palladium ditelluride–1L α-In₂Se₃ (octahedral indium down) interface by r²SCAN+rVV10 with HSE06 band edges (remark: this method failed a lab check: a barrier's change between two contacts, against spectra) → electron barrier -0.318 eV, hole barrier 1.86 eV
sodium tantalate/potassium tantalate (substrate: NaTaO₃(001)) by a dielectric-dependent hybrid + spin-orbit coupling (remark: this method failed a lab check: barrier for electrons) → electron barrier from the first layer into the second -0.503 eV
ReB2-type manganese diboride, no spin by r²SCAN → density 5.56 g/cm³, cohesive energy 5.43 eV/atom, states at Fermi level 0.297 per eV per atom [measured: MnB2 (hexagonal, P6/mmm): density = 5.34 g/cm³ (theoretical density)]
magnesium aluminate (111) (Fd3̄m) deposited on tin dioxide (101) (P4₂/mnm), coincidence cell 2 by r²SCAN+rVV10 with HSE06 band edges → valence offset (film less substrate) 1.69 eV, conduction offset (film less substrate) 6.11 eV
platinum(100) (Fm3̄m)/Ta₄N₅(001) (I4/m) stack by r²SCAN+rVV10 → work of separation 3.41 J/m², shortest distance across 2.14 Å, contact potential 3.00 eV
ruthenium monosilicide (100) (P2₁3)/germanium(111) (Fd3̄m) stack by r²SCAN+rVV10 → work of separation 2.45 J/m², shortest distance across 2.39 Å, interface dipole 0.355 eV
titanium hydride (101) (I4/mmm)/titanium(101̄1) (P6₃/mmc) stack by r²SCAN+rVV10 → work of separation 3.42 J/m², shortest distance across 1.86 Å, contact potential 0.00960 eV
vertical calcium iodide/antimony triiodide heterostructure of monolayers by r²SCAN+rVV10 with HSE06 band edges (remark: this method failed a lab check: barrier for holes) → hole barrier from the lower sheet into the upper 0.638 eV
P-6m2 MoP(10-10) on Fm-3m BaTe(100) by r²SCAN+rVV10 with HSE06 band edges (remark: this method failed a lab check: a barrier's change between two metals on one substrate) → electron barrier 1.17 eV, hole barrier 0.877 eV
cubic Hf₆Zn₆N (hafnium zinc nitride) (space group Fd3̄m, No. 227) by r²SCAN → shear modulus 69 GPa, Young's modulus 175 GPa
β-(Al₀.₆₂₅Ga₀.₃₇₅)₂O₃/β-(Al₀.₂₅Ga₀.₇₅)₂O₃ (substrate: β-AlGaO₃(010)) by a dielectric-dependent hybrid + spin-orbit coupling → electron barrier from the first layer into the second -0.858 eV, calculated first layer's gap 6.67 eV, calculated second layer's gap 5.67 eV
copper(100) (Fm3̄m)/cobalt sulfarsenide (010) (Pca2₁) stack, coincidence cell 3 by r²SCAN+rVV10 (remark: this method failed a lab check: work of separation) → work of separation 1.86 J/m²